Calculations on tetragonal Ti2PtCu (P4/mmm) with r2SCAN yield a lattice parameter along the a axis of 3.909 Å and a unit cell dimension c of 3.846 Å.
Calculations on tetragonal ZnGa2Se4 (P-42m) with HSE06 yield a lattice parameter along the a axis of 5.474 Å and a unit cell dimension c of 5.668 Å.
With PBEsol, we obtain for Zn substituting for Co in inverse Heusler Mn2CoGe (F-43m) (1 in 8) (remark: doubtful) a lattice parameter along the a axis of 5.672 Å, an average distance from the dopant site to its 8 nearest neighbors of 2.500 Å and a per-atom volume change ΔV/V0 of 1.296 %.
With r2SCAN, we obtain for a gold atom occupying a magnesium lattice site in orthorhombic Ca3MgO4 (Pmmm) (1 of 4 replaced) a lattice parameter along the a axis of 3.293 Å, a b-axis length of 4.810 Å, a unit cell dimension c of 6.564 Å, an average distance from the dopant site to its 6 nearest neighbors of 2.451 Å and a per-atom volume change ΔV/V0 of 1.957 %.
With r2SCAN, we obtain for Ba3Sr4 (I4/mmm) a lattice parameter along the a axis of 5.008 Å, a unit cell dimension c of 33.41 Å, a ρ_calc of 3.022 g cm⁻³, an average nearest-neighbour interatomic distance of 4.242 Å and a smallest interatomic separation of 4.210 Å.
Calculations on MgZrNi2Bi2 (I-42d) with HSE06 yield a lattice parameter along the a axis of 6.190 Å, a unit cell dimension c of 12.40 Å, a ρ_calc of 9.101 g cm⁻³, an average nearest-neighbour interatomic distance of 2.663 Å and an average bond length from Zr to its 4 closest atoms of 2.636 Å.
With r2SCAN, we obtain for a sulfur atom occupying a phosphorus lattice site (site 2 of 2) in monoclinic In8N3P2As3 (Pm) (1 of 4 replaced) a lattice parameter along the a axis of 6.894 Å, a b-axis length of 3.990 Å, a unit cell dimension c of 13.30 Å, an average distance from the dopant site to its 4 nearest neighbors of 2.639 Å and a per-atom volume change ΔV/V0 of 0.288 %.
With PBEsol, we obtain for a nickel atom occupying a platinum lattice site (site 1 of 4) in tetragonal V2Pt9Ga (P4/mmm) (Ni doping level: 5.56%) a lattice parameter along the a axis of 3.864 Å, a unit cell dimension c of 11.54 Å, an average distance from the dopant site to its 12 nearest neighbors of 2.724 Å and a per-atom volume change ΔV/V0 of -1.294 %.
Calculations on a calcium atom occupying an yttrium lattice site in tetragonal YGa5Al (P4/mmm) (Ca doping level: 16.7%) with r2SCAN (remark: doubtful: the k-mesh, or the interpolation on it, may be too coarse) yield a lattice parameter along the a axis of 4.467 Å and a unit cell dimension c of 6.799 Å.
With r2SCAN, we obtain for an antimony atom occupying a selenium lattice site (site 2 of 3) in monoclinic Ba6SSe5 (C2/m) (1 of 20 replaced) a lattice parameter along the a axis of 8.092 Å, a b-axis length of 14.09 Å, a unit cell dimension c of 8.140 Å, an average distance from the dopant site to its 6 nearest neighbors of 3.447 Å and a per-atom volume change ΔV/V0 of 0.962 %.
Calculations on a sulfur atom occupying an oxygen lattice site (4-fold site) in trigonal NaBa2Ta3O9 (P-3m1) (1 of 18 replaced) with r2SCAN yield a lattice parameter along the a axis of 5.751 Å, a unit cell dimension c of 7.114 Å, an average distance from the dopant site to its 2 nearest neighbors of 2.394 Å and a per-atom volume change ΔV/V0 of 2.959 %.
Calculations on Zn substituting for Cu in Cu2InAlS4 (I-42m) (1 in 8) with r2SCAN yield a lattice parameter along the a axis of 5.488 Å, a unit cell dimension c of 10.63 Å, an average distance from the dopant site to its 4 nearest neighbors of 2.348 Å and a per-atom volume change ΔV/V0 of 1.815 %.
Calculations on P substituting for Ir in Ba2IrO4 (I4/mmm) (1 in 5) with PBEsol yield a lattice parameter along the a axis of 4.075 Å, a unit cell dimension c of 13.02 Å, an average distance from the dopant site to its 6 nearest neighbors of 1.960 Å and a per-atom volume change ΔV/V0 of 2.785 %.
With r2SCAN, we obtain for a selenium atom occupying an oxygen lattice site (site 9 of 9) in monoclinic Ba2V3O9 (P21) (1 of 18 replaced) a lattice parameter along the a axis of 8.712 Å, a b-axis length of 6.016 Å, a unit cell dimension c of 9.593 Å, an average distance from the dopant site to its 2 nearest neighbors of 2.425 Å and a per-atom volume change ΔV/V0 of 8.297 %.
With PBEsol, we obtain for an arsenic atom occupying a silicon lattice site (8-fold site) in tetragonal UFe5Si3 (P4/mmm) (1 of 12 replaced) (remark: doubtful) a lattice parameter along the a axis of 3.877 Å, a unit cell dimension c of 7.478 Å, an average distance from the dopant site to its 8 nearest neighbors of 2.395 Å and a per-atom volume change ΔV/V0 of 0.565 %.
With r2SCAN, we obtain for a mercury atom occupying a boron lattice site in wurtzite BP (1 of 36 replaced) a lattice parameter along the a axis of 3.214 Å, a unit cell dimension c of 5.349 Å, an average distance from the dopant site to its 4 nearest neighbors of 2.316 Å and a per-atom volume change ΔV/V0 of 2.455 %.
Calculations on an antimony atom occupying a tellurium lattice site in monoclinic AgCuGa2Se2Te2 (C2) (1 of 10 replaced) with r2SCAN yield a lattice parameter along the a axis of 8.382 Å, a b-axis length of 11.66 Å, a unit cell dimension c of 5.935 Å, an average distance from the dopant site to its 4 nearest neighbors of 2.600 Å and a per-atom volume change ΔV/V0 of -0.093 %.
With HSE06, we obtain for a sulfur atom occupying an oxygen lattice site (site 3 of 3) in rhombohedral Ca3Lu4O9 (R3) (S doping level: 3.7%) a lattice parameter along the a axis of 5.778 Å, a unit cell dimension c of 24.76 Å, an average distance from the dopant site to its 3 nearest neighbors of 2.555 Å and a per-atom volume change ΔV/V0 of 2.356 %.
With PBEsol, we obtain for FeCo2 (R3m) a lattice parameter along the a axis of 4.562 Å and a unit cell dimension c of 11.04 Å.
With PBEsol, we obtain for Sr substituting for K in K2NaZnF6 (I4/m) (1 in 6) a lattice parameter along the a axis of 5.865 Å, a unit cell dimension c of 8.257 Å, an average distance from the dopant site to its 12 nearest neighbors of 2.828 Å and a per-atom volume change ΔV/V0 of -0.344 %.
Calculations on monoclinic HfSSe (C2/c) with HSE06+D3 yield a lattice parameter along the a axis of 12.43 Å, a b-axis length of 7.348 Å, a unit cell dimension c of 6.367 Å, a ρ_calc of 6.613 g cm⁻³, an average nearest-neighbour interatomic distance of 2.570 Å and an interaxial angle β in the conventional cell of 90.48 deg.
With r2SCAN, we obtain for Sn substituting for W in WO3 (Pm-3m) (1 in 8) a lattice parameter along the a axis of 3.835 Å, an average distance from the dopant site to its 6 nearest neighbors of 2.001 Å and a per-atom volume change ΔV/V0 of 2.159 %.
Calculations on a platinum atom occupying a ruthenium lattice site in tetragonal Zr2RuZn (P4/mmm) (1 of 8 replaced) with r2SCAN yield a lattice parameter along the a axis of 3.286 Å, a unit cell dimension c of 6.647 Å, an average distance from the dopant site to its 8 nearest neighbors of 2.861 Å and a per-atom volume change ΔV/V0 of 0.408 %.
Calculations on orthorhombic Ba2Ga7Sn (C222) with r2SCAN yield a lattice parameter along the a axis of 6.606 Å, a b-axis length of 6.628 Å and a unit cell dimension c of 10.75 Å.